| formula | symmetry | case | method | remark | substitution energy E$_{sub}$ [eV] |
|---|---|---|---|---|---|
| HfTiO$_{4}$ | P2$_{1}$/m, no. 11 | substitutional P impurity at the O site (next to 1 Ti), substitution level 1/32 | MACE-MPA-0+D3(BJ) (machine-learned potential) | - | 6.80 |
| Li$_{3}$BN$_{2}$ | I4$_{1}$/amd, no. 141 | substitutional Si impurity at the N site, substitution level 1/8 | PBEsol | - | 4.73 |
| InAl$_{4}$Sb$_{5}$ | Cm, no. 8 | substitutional Ge impurity at the Sb site (site 2 of 5), substitution level 1/15 | PBEsol | doubtful | 0.71 |
| TaSn$_{3}$Se$_{8}$ | - | substitutional In impurity at the Sn site (site 1 of 2) in a sheet, substitution level 1/6 | MACE-MPA-0 (machine-learned potential) | - | -0.08 |
| Ga$_{3}$Al$_{2}$As$_{5}$ | Cm, no. 8 | substitutional Fe impurity at the Ga site (site 1 of 3), substitution level 1/9 | LDA | doubtful: it includes the strain energy of another functional's geometry | 2.14 |
| Si2GeSn | R3m | P substituting for Si (next to 1 Ge and 3 Sn), 1 in 14 | PBE | doubtful | -0.03 |
| LiBiPb$_{2}$O$_{6}$ | R3, no. 146 | substitutional Ta impurity at the Pb site (site 2 of 2), substitution level 1/6 | PBE | doubtful: it includes the strain energy of another functional's geometry | -6.98 |
| CuAl$_{7}$ | P2/m, no. 10 | substitutional Sn impurity at the Al site (site 2 of 5), substitution level 1/28 | PBE+D3(BJ) | doubtful: it includes the strain energy of another functional's geometry | 0.77 |
| Al$_{3}$PSb$_{2}$ | I-4m2, no. 119 | substitutional Ge impurity at the P site, substitution level 1/5 | PBEsol | - | 1.44 |
| Sb4AsPS4 | Cm | Se substituting for S (site 4 of 4), 1 in 12 | PBEsol | - | 0.08 |
| Sn$_{3}$Si$_{5}$ | Amm2, no. 38 | substitutional In impurity at the Sn site (site 2 of 3), substitution level 1/12 | MACE-MPA-0 (machine-learned potential) | - | 0.10 |
| CuZn$_{2}$GaS$_{4}$ | I-42m, no. 121 | substitutional Si impurity at the Ga site, substitution level 1/4 | PBEsol | - | 1.89 |
| SiC | R3m, no. 160 | substitutional Al impurity at the Si site, -1% (111) epitaxial strain, dopant fraction 1/16 | MS2 | doubtful: it includes the strain energy of another functional's geometry | 1.71 |
| GaAlNP | Pmm2, no. 25 | substitutional Sn impurity at the Ga site, substitution level 1/8 | PBE | - | 1.21 |
| α-quartz SiO$_{2}$ | - | substitutional H impurity at the O site, substitution level 1/18 | SevenNet-l3i5 (machine-learned potential) | - | 5.92 |
| GaAs | P-3m1, no. 164 | substitutional Si impurity at the Ga site, substitution level 1/18 | PET-MAD-S 1.6 (machine-learned potential) | - | 0.51 |
| Mg$_{2}$GeSiN$_{4}$ | Pc, no. 7 | substitutional O impurity at the N site (site 1 of 4), substitution level 1/16 | MACE-MPA-0 (machine-learned potential) | - | -2.29 |
| YScInN$_{3}$ | P3m1, no. 156 | substitutional Ga impurity at the In site, substitution level 1/4 | PET-OMat-S+D3(BJ) (machine-learned potential) | - | -0.12 |
| In2GaAl3N6 | P3m1 | P substituting for N (site 4 of 6), 1 in 18 | MACE-MPA-0 (machine-learned potential) | - | 2.30 |
| 2H-WS2 | P63/mmc | As substituting for S, under +3% of biaxial strain in the (0001) plane, 1 in 16 | PET-MAD-S 1.6+D3(BJ) (machine-learned potential) | - | 1.67 |
| AuInTe$_{2}$ | R3m, no. 160 | substitutional As impurity at the Te site (next to 3 Au and 1 In), substitution level 1/14 | LDA | doubtful: it includes the strain energy of another functional's geometry | 0.12 |
| HfSnS$_{3}$Se | P3m1, no. 156 | substitutional As impurity at the Se site, substitution level 1/4 | PET-MAD-S 1.6+D3(BJ) (machine-learned potential) | - | 2.26 |
| NaCrSe2 | R-3m | V substituting for Cr, 1 in 7 | MACE-MPA-0 (machine-learned potential) | - | -0.27 |
| AlGa$_{3}$O$_{6}$ | R3, no. 146 | substitutional Sn impurity at the Al site, substitution level 1/4 | PBE | doubtful: it includes the strain energy of another functional's geometry | 5.28 |
| rhombohedral Ca$_{3}$SiO$_{5}$ | R3m, no. 160 | substitutional Cl impurity at the O site (site 6 of 9), substitution level 1/15 | MACE-MPA-0 (machine-learned potential) | - | 3.77 |
| SnSi$_{3}$ | P3m1, no. 156 | substitutional Bi impurity at the Sn site, substitution level 1/9 | r2SCAN+rVV10 | doubtful: it includes the strain energy of another functional's geometry | 1.13 |
| InGa | Pm-3m | Al substituting for Ga, 1 in 16 | LDA | doubtful: it includes the strain energy of another functional's geometry | 0.26 |
| Al2PAs | R3m | Hg substituting for Al (next to 1 As and 3 P), under +4.5% of biaxial strain in the (0001) plane ({111} on the underlying cubic axes), 1 in 14 | r²SCAN | doubtful: it includes the strain energy of another functional's geometry | 2.18 |
| Cd$_{3}$ZnS$_{2}$Se$_{2}$ | P3m1, no. 156 | substitutional Mg impurity at the Zn site, substitution level 1/4 | PBE+D4 | doubtful: it includes the strain energy of another functional's geometry | -1.34 |
| GeSb$_{2}$Se$_{4}$ | R3m, no. 160 | substitutional Br impurity at the Se site (next to 3 Ge), substitution level 1/16 | PET-OMat-S (machine-learned potential) | doubtful: it includes the strain energy of another functional's geometry | -0.42 |
| Li | P-3m1 | Sc substituting for Li, 1 in 72 | PBE | doubtful: it includes the strain energy of another functional's geometry | 0.97 |
| Y$_{3}$AlN$_{4}$ | R-3m, no. 166 | substitutional C impurity at the N site (next to 6 Y), substitution level 1/16 | PBEsol | - | 4.21 |